{"formula": "half-Heusler titanium cobalt antimonide", "sg": "F-43m", "xc": "DFT-r2SCAN", "heat of formation [eV/atom]": -0.68}
{"formula": "tantalum pentoxide (Ta2O5)", "sg": "Cmmm", "case": "Mo_Ta defect, site fraction 1/8", "xc": "DFT-PBE", "total magnetic moment per cell [μ_B]": 1, "maximum atom-resolved spin moment [μ_B]": 0.774}
{"formula": "rhombohedral bismuth", "sg": "R-3m", "case": "(10-11)-oriented surface, 15.1 Å thick", "xc": "DFT-PBEsol", "remark": "doubtful: it includes the strain energy of another functional's geometry", "E_surf [J/m2]": 0.46, "experimental value": "Bi (phase not stated): mean surface energy 0.55 J/m² (523 K, approximate value)"}
{"formula": "BiSbSeTe2", "case": "Va_Se^0 defect in a sheet, 35 atoms per supercell", "xc": "DFT-PBEsol", "valence band maximum below the vacuum level [eV]": 4.69}
{"formula": "ruthenium (Ru)", "case": "(0001)-cut slab, ca. 13 Å thick, outermost ruthenium exchanged for iron", "xc": "DFT-PBEsol", "thickness between the outermost atoms [Å]": 10.39}
{"formula": "HfSiC2", "case": "(11-20) film, about 10 Å thick (on the ordered crystal's own axes)", "xc": "DFT-PBEsol", "valence band maximum below the vacuum level [eV]": 3.78}
{"formula": "orthorhombic MgSiN2", "sg": "Pna21", "case": "Cu substituting for Mg, 1 in 8", "xc": "DFT-PBEsol", "cell parameter a [Å]": 5.251, "cell parameter along the b axis [Å]": 6.466, "c [Å]": 4.988, "doped-site bond distance d_avg, averaged over the 4 nearest neighbours [Å]": 2.067, "ΔV/V (per-atom volumes) [%]": -0.662}
{"formula": "ordered Hf0.5Ti0.5Si2", "sg": "Amm2", "case": "(0 1 0)-oriented surface, 5.4 Å thick", "xc": "DFT-PBE", "mean NN distance [Å]": 2.522, "film thickness (nucleus to nucleus) [Å]": 3.919, "minimum atomic pair distance r_min [Å]": 2.379}
{"formula": "tungsten mononitride (WN)", "sg": "P63mc", "case": "Va_W^0 defect, 36-atom supercell, N-rich conditions", "xc": "PET-MAD-S 1.6 (machine-learned potential)", "defect formation enthalpy ΔHf [eV]": 0.76}
{"formula": "CdZnCl2Br2", "sg": "Cm", "xc": "PBE+D3(BJ)", "heat of formation [eV/atom]": -1.13}
{"formula": "intermetallic AlNb2", "sg": "P63/mmc", "case": "(11-20)-oriented surface, 7.0 Å thick", "xc": "DFT-PBEsol", "mean density of states in a window of roughly ±0.2 eV centred on EF [states/eV per atom]": 0.941}
{"formula": "copper zinc lead sulfide (Cu2ZnPbS4)", "sg": "I-4", "case": "(1 0 0)-oriented surface, 11.1 Å thick", "xc": "DFT-PBE", "E_vac − EF [eV]": 4.97}